DFT results

FeGa$_{4}$ (Im$\bar{3}$m, No. 229)
functional: DFT (r2SCAN)
mean atomic volume: 17.0 A^3/atom

Ag5ZnGa8 (I-4)
functional: DFT (r2SCAN)
hyperbolic bandwidth: 0.00 eV
mean ε2 over 800–2500 nm (interband only, no Drude term): 97

KTlSiS$_{3}$ (C2/m, No. 12)
functional: r²SCAN+rVV10
hole effective mass along the b axis: 0.46 m₀
effective mass of holes at an angle of 6° to [10$\bar{1}$]: 2.3 m₀
effective mass of holes at an angle of 15° to [101]: 2.8 m₀

ordered Rb$_{0.75}$Na$_{0.25}$Br (Cmmm, No. 65)
functional: hybrid DFT (HSE06)
calculated band-gap energy: 5.32 eV

Ba$_{4}$RhGa$_{3}$ (Pmm2, No. 25)
functional: DFT (r2SCAN)
mean Ba Bader volume: 33.2 Å^3
mean Rh Bader volume: 35.7 Å^3
mean Ga Bader volume: 33.8 Å^3

CaAgCrF$_{6}$ (P$\bar{3}$1c, No. 163)
functional: r²SCAN+U
magnetization M: 0.33 Bohr magnetons per atom

K$_{2}$CdP$_{2}$O$_{7}$ (C2/c, No. 15)
functional: DFT (r2SCAN)
electron density-of-states effective mass: 0.52 m₀
N$_{c}$ at room temperature: 9.5e+18 cm^-3
energy separation to the next conduction band: 0.68 eV
m$_{h}$*: 3.6 m₀
hole density-of-states effective mass: 3.1 m₀
VB effective density of states at room temperature: 1.3e+20 cm^-3

Sc$_{2}$PtAlS (P4/nmm, No. 129)
functional: DFT (r2SCAN)
EFG V$_{zz}$ (Al): -1.96 ×10²¹ V/m²
asymmetry parameter of the electric field gradient at Al: 0.00
magnitude of e²qQ/h at the Al site: 6.93 MHz
highest Al NQR frequency: 2.08 MHz
EFG V$_{zz}$ (S): -2.25 ×10²¹ V/m²
asymmetry parameter of the electric field gradient at S: 0.00

V$_{6}$WCr (Cmmm, No. 65)
functional: DFT (r2SCAN)
mean atomic volume: 13.4 A^3/atom

BaAgI3 (C2/m)
functional: r²SCAN+rVV10
number of 4d electrons per silver atom in filled states: 9.9
barycentre of the filled part of the Ag 4d band referenced to the valence band edge E$_{v}$: -2.76 eV
number of 5p electrons per barium atom in filled states: 6.0
barycentre of the filled part of the Ba 5p band referenced to the valence band edge E$_{v}$: -12.82 eV
number of 5p electrons per iodine atom in filled states: 5.6
barycentre of the filled part of the I 5p band referenced to the valence band edge E$_{v}$: -1.83 eV

Mo(O$_{2}$)F$_{5}$ (Immm, No. 71)
functional: r²SCAN+rVV10
site-projected magnetic moment of Mo: 0.50 Bohr magnetons
site-projected magnetic moment of O: 0.57 Bohr magnetons

V$_{2}$OF$_{5}$ (Pc, No. 7)
functional: r²SCAN+U
conduction-band effective mass normal to the (001) plane: 4.7 m₀
electron mass parallel to the b-axis: 16 m₀
effective mass of electrons along the crystallographic a axis: 25 m₀

sigma-phase V$_{2}$Co
functional: DFT (r2SCAN)
formation energy per atom: -0.13 eV/atom

Sr$_{8}$RhPt$_{2}$ (C2/m, No. 12)
functional: DFT (r2SCAN)
calculated band-gap energy: 0.00 eV

HfPd$_{12}$Sn$_{3}$ (P4/mmm, No. 123)
functional: DFT (r2SCAN)
N_5d(E$_{F}$) of Hf in states/(eV·Hf atom): 0.23
N_4d(E$_{F}$) of Pd in states/(eV·Pd atom): 0.10
N_5s(E$_{F}$) of Sn in states/(eV·Sn atom): 0.049
N_5p(E$_{F}$) of Sn in states/(eV·Sn atom): 0.29

SrAmHfTiO$_{6}$ (F$\bar{4}$3m, No. 216)
functional: r²SCAN+U
saturation magnetization: 0.63 T
spin polarization of the density of states at the Fermi level: 100 %

Zr$_{2}$NH$_{2}$ (P$\bar{3}$m1, No. 164)
functional: DFT (r2SCAN)
minimum zirconium–hydrogen bond distance d$_{min}$: 2.07 angstrom
minimum zirconium–nitrogen bond distance d$_{min}$: 2.29 angstrom

FeRu$_{2}$Al$_{3}$ (P4/mmm, No. 123)
functional: DFT (r2SCAN)
L* value: 76
a*: -1
CIELAB yellow-blue coordinate b*: 4
chroma (C*$_{ab}$): 4

IrPt$_{2}$Zn$_{4}$ (Cmmm, No. 65)
functional: DFT (r2SCAN)
D(E$_{F}$): 0.28 per eV per atom

PdCu$_{2}$AgAu (C2/m, No. 12)
functional: DFT (r2SCAN)
average net Bader charge per Pd atom: -0.19 e
average net Bader charge per Cu atom: 0.26 e
average net Bader charge per Ag atom: 0.06 e
average net Bader charge per Au atom: -0.39 e

Ba2Ti4O9F2 (C2/m)
functional: hybrid DFT (HSE06)
calculated band-gap energy: 4.11 eV

RaMg$_{2}$Se$_{3}$ (Immm, No. 71)
functional: r²SCAN + SOC
SOC-induced valence-band spin splitting: 0.00 meV
spin-splitting parameter α of the valence band: 0.00 eV Å
SOC-induced conduction-band spin splitting: 0.00 meV
CB spin-splitting coefficient α: 0.00 eV Å

AgBiSBr$_{2}$ (Cmcm, No. 63)
functional: r²SCAN+rVV10
shear modulus: 17.2 GPa
E: 45.7 GPa
Poisson ratio: 0.33
crystal density: 6.54 g/cm3
K: 42.2 GPa
universal anisotropy index A^U: 0.67

Ca$_{2}$PdIn$_{8}$ (P4/mmm, No. 123)
functional: DFT (r2SCAN)
optical dielectric constant (real part, 633 nm): -23
imaginary dielectric function ε$_{2}$(633 nm): 21